{"formula": "Al3Ca3O14Si2Ta", "sg": "P321", "xc": "Boltzmann equation in r²SCAN", "wave-like tunneling fraction of the lattice thermal conductivity at 300 K from the Boltzmann transport equation with r2SCAN [%]": 41.41, "κ_L,max/κ_L,min at 300 K (r2SCAN, BTE)": 1.20, "lattice thermal conductivity along the least conductive direction at 300 K (r2SCAN) [W/m-K]": 1.61, "average relative linewidth ⟨Γ/ω⟩ at 300 K from the r2SCAN phonon Boltzmann equation [%]": 3.86, "r2SCAN BTE lattice thermal conductivity at 300 K, averaged over x, y and z [W/m-K]": 1.71}
{"formula": "Cu2HgSnTe2Se2", "sg": "C2", "xc": "r²SCAN+rVV10", "ΔH_f [eV/atom]": -0.23}